First-principles data

zinc-blende SiGe (F-43m), Sn on Ge's site next to interstitial H, an ordered alloy, charge 0, spin 1/2, about C3v symmetry, nucleus: Si with 4 Ge at 2.40 to 2.41 Å and 1 H at 2.53 Å, 5.93 Å from the atom with the most spin, mean of 3 alike by DD-PBE0 on HSE06 geometries (remark: this charge is never the stable one; sensitive to the k-mesh; the isotropic part lacks core polarization) => A_iso(²⁹Si) -1.09 MHz, ²⁹Si anisotropic hyperfine parameter b (with A∥ = a + 2b) -3.42 MHz
diamond cubic silicon, Au at a substitutional site paired with the Na interstitial, charge -1, spin 1/2, about C1 symmetry, nucleus: Si with 4 Si at 2.35 to 2.36 Å, 3.83 Å from the atom with the most spin by DD-PBE0 on HSE06 geometries (remark: the isotropic part lacks core polarization) => A_iso(²⁹Si) -21.0 MHz, ²⁹Si anisotropic hyperfine parameter b (with A∥ = a + 2b) -3.55 MHz
4H-silicon carbide, Mg at the Si position paired with Si on the C site, 4H polytype, charge +3, spin 1/2, on the quasi-cubic site of C and the quasi-cubic site of Si, about Cs symmetry, nucleus: Si with 3 C at 1.83 to 1.91 Å and 1 Mg at 2.37 Å, with the most spin, mean of 2 alike by HSE06 (remark: the isotropic part lacks core polarization) => A_iso(²⁹Si) -135 MHz, ²⁹Si anisotropic hyperfine parameter b (with A∥ = a + 2b) -38.3 MHz
monoclinic ZrO2 (P21/c), Ga on Zr's site next to Si on Zr's site, charge 0, spin 1/2, about C1 symmetry, nucleus: Si with 4 O at 1.64 to 1.66 Å, part of the defect, 2.88 Å from the atom with the most spin by PBEsol on HSE06 geometries (remark: a lower, rearranged state exists; the isotropic part lacks core polarization) => A_iso(²⁹Si) 16.9 MHz, ²⁹Si anisotropic hyperfine parameter b (with A∥ = a + 2b) -0.60 MHz
alpha-quartz silica, B at the Si position paired with Zr at the Si position, charge 0, spin 1/2, about C1 symmetry, nucleus: Si with 4 O at 1.60 to 1.62 Å, 3.32 Å from the atom with the most spin by PBEsol on HSE06 geometries (remark: the isotropic part lacks core polarization) => A_iso(²⁹Si) 0.99 MHz, ²⁹Si anisotropic hyperfine parameter b (with A∥ = a + 2b) -0.31 MHz
tetragonal hafnium silicate (I41/amd), F at the O position paired with Y at the Hf position, charge -1, spin 1/2, about Cs symmetry, nucleus: Si with 4 O at 1.64 to 1.68 Å, 2.89 Å from the atom with the most spin by PBEsol on HSE06 geometries (remark: this charge is never the stable one; the isotropic part lacks core polarization) => A_iso(²⁹Si) -39.1 MHz, ²⁹Si anisotropic hyperfine parameter b (with A∥ = a + 2b) -8.00 MHz
zinc-blende GaAs (F-43m), N on As's site next to Si on Ga's site, charge 0, spin 1/2, about Cs symmetry, nucleus: Si with 1 N at 1.83 Å and 3 As at 2.45 to 2.46 Å, part of the defect and with the most spin by PBEsol on HSE06 geometries (remark: this charge is never the stable one; probably depends on the cell's size; the isotropic part lacks core polarization) => A_iso(²⁹Si) -255 MHz, ²⁹Si anisotropic hyperfine parameter b (with A∥ = a + 2b) -1.68 MHz
A-lanthanum oxide, Si at the La position paired with Zr at the La position, charge +1, spin 1/2, about Cs symmetry, nucleus: Si with 4 O at 1.64 to 1.70 Å, 1 Zr at 3.09 Å and 2 La at 3.23 Å, part of the defect, 3.09 Å from the atom with the most spin by HSE06 (remark: this charge is never the stable one; the isotropic part lacks core polarization) => A_iso(²⁹Si) -39.3 MHz, ²⁹Si anisotropic hyperfine parameter b (with A∥ = a + 2b) -0.43 MHz